Compound, Symmetry, Case, Theory, Result, experiment
monoclinic CoZnPt2O4, "P2/m, monoclinic", -, GGA-PBEsol, lattice parameter a 5.018 Å; lattice parameter b 2.827 Å; unit-cell parameter c 6.237 Å; density 11.29 g/cc; mean nearest-neighbor separation 1.917 Å; conventional unit cell angle β 105.9 °, -
hcp Co, -, -, GGA-PBEsol, lattice parameter a 2.458 Å; unit-cell parameter c 3.967 Å; density 9.430 g/cc; mean nearest-neighbor separation 2.439 Å, "a = 2.51, c = 4.068 Å (hcp, 298 K), density = 8.9 g/cm³ (α, hexagonal)"
orthorhombic Bi8AuPd, "C222, orthorhombic", -, GGA-PBEsol, lattice parameter a 6.638 Å; lattice parameter b 12.68 Å; unit-cell parameter c 6.718 Å; density 11.61 g/cc; mean nearest-neighbor separation 2.915 Å; smallest first-neighbour distance of bismuth 2.880 Å, -
rhombohedral AlInMgO4, "R3m, rhombohedral", +2% axial strain in the [1-100] direction, GGA-PBEsol, lattice parameter a 3.328 Å; unit-cell parameter c 25.03 Å; density 4.843 g/cc; mean nearest-neighbor separation 1.943 Å; smallest first-neighbour distance of oxygen 1.852 Å; distance from O to its farthest first-shell neighbor 2.199 Å, -
CoNi6Cu, P4/mmm, -1.6% uniaxial strain along [001], GGA-PBEsol, lattice parameter a 3.495 Å; unit-cell parameter c 6.837 Å; density 9.439 g/cc; mean nearest-neighbor separation 2.435 Å; smallest first-neighbour distance of copper 2.463 Å; distance from Cu to its farthest first-shell neighbor 2.471 Å, -
WMoN2, Pmm2, -1% biaxial strain in the (010) plane, LDA, lattice parameter a 2.801 Å; lattice parameter b 2.852 Å; unit-cell parameter c 4.860 Å; density 13.16 g/cc; mean nearest-neighbor separation 2.145 Å; smallest first-neighbour distance of nitrogen 2.133 Å, -
tetragonal FeCuOTe, "P4/nmm, tetragonal", (001) in-plane biaxial strain of -1.2%, rev-vdW-DF2, lattice parameter a 3.832 Å; unit-cell parameter c 9.577 Å; density 6.209 g/cc; mean nearest-neighbor separation 2.278 Å; smallest first-neighbour distance of copper 2.621 Å; distance from Cu to its farthest first-shell neighbor 2.710 Å, -
A15 Mo3Os, Pm-3n, -, GGA-PBEsol, lattice parameter a 4.942 Å; density 13.15 g/cc; mean nearest-neighbor separation 2.544 Å; smallest first-neighbour distance of osmium 2.763 Å; distance from Os to its farthest first-shell neighbor 2.763 Å, "a = 4.973 Å (A15), density = 13.1 g/cm³ (approximate)"